First-principles data

When Au4Cu in I4/mmm is calculated with DFT (PBEsol), the DOS near EF (about ±0.2 eV) is 0.273 states/eV per atom, the shear modulus (VRH average) is 28.18 GPa, the polycrystalline Young's modulus (Hill) is 80.21 GPa, the VRH Poisson's ratio is 0.423, the polycrystalline P-wave velocity is 3.447 km/s and the speed of sound (shear waves, polycrystal) is 1.258 km/s.
We ran PET-OMAD-S (machine-learned potential) on the point defect Ge_Sn in PdAgSn4 in P4/mmm, no. 123 (1 out of 16) and found that its energy of substitution is 0.37 eV.